DFT results

ScNaS2 (I4_1/amd, #141), temperature: 300, bands: hse06, carriers: holes, doping: 19 by r²SCAN's bands fitted to HSE06's (with spin-orbit coupling) → band gap of the bands used, in HSE06 with spin-orbit coupling 2.47 eV
α-PdCl2 (Pnnm) by r²SCAN's bands fitted to HSE06's (with spin-orbit coupling) → band gap of the bands used, in HSE06 with spin-orbit coupling 2.33 eV
Cu2ZnSiS4 (Pmn21), temperature: 300, bands: hse06, carriers: holes, doping: 19 by r²SCAN's bands fitted to HSE06's (with spin-orbit coupling) → band gap of the bands used, in HSE06 with spin-orbit coupling 2.64 eV
Be4ZnS5 (I-4, #82), temperature: 900, bands: hse06, carriers: holes, doping: 19 by r²SCAN's bands fitted to HSE06's (with spin-orbit coupling) → band gap of the bands used, in HSE06 with spin-orbit coupling 4.15 eV
Mg2Li2Se3 (R-3m, #166), temperature: 300, bands: hse06, carriers: holes, doping: 19 by r²SCAN's bands fitted to HSE06's (with spin-orbit coupling) → band gap of the bands used, in HSE06 with spin-orbit coupling 3.55 eV
Al4Ga2O9 (P-3c1, #165), temperature: 300, bands: hse06, carriers: holes, doping: 19 by r²SCAN's bands fitted to HSE06's (with spin-orbit coupling) → band gap of the bands used, in HSE06 with spin-orbit coupling 6.57 eV
Be2CuBS4 (I-4, #82), temperature: 600, bands: hse06, carriers: holes, doping: 19 by r²SCAN's bands fitted to HSE06's (with spin-orbit coupling) → band gap of the bands used, in HSE06 with spin-orbit coupling 3.04 eV
LiScTe2 (R-3m), temperature: 600, bands: hse06, carriers: electrons, doping: 19 by r²SCAN's bands fitted to HSE06's (with spin-orbit coupling) → band gap of the bands used, in HSE06 with spin-orbit coupling 0.87 eV
ScAgSe2 (R-3m, #166), temperature: 600, bands: hse06, carriers: electrons, doping: 19 by r²SCAN's bands fitted to HSE06's (with spin-orbit coupling) → band gap of the bands used, in HSE06 with spin-orbit coupling 1.76 eV
CuLuTe2 (P3m1, #156), temperature: 600, bands: hse06, carriers: electrons, doping: 20 by r²SCAN's bands fitted to HSE06's (with spin-orbit coupling) → band gap of the bands used, in HSE06 with spin-orbit coupling 0.95 eV
Y2CBr2 (P-3m1) by r²SCAN's bands fitted to HSE06's (with spin-orbit coupling) → band gap of the bands used, in HSE06 with spin-orbit coupling 1.46 eV
MoSe2 (P6_3/mmc, #194) by r²SCAN's bands fitted to HSE06's (with spin-orbit coupling) → band gap of the bands used, in HSE06 with spin-orbit coupling 1.10 eV